Simulation summary

VRh2Pt in P4/mmm was studied in r2SCAN meta-GGA, where its imaginary dielectric function ε_2 (interband only) at 3 eV equals 23 and its imaginary dielectric function ε_2 (interband only) at 5 eV equals 5.8.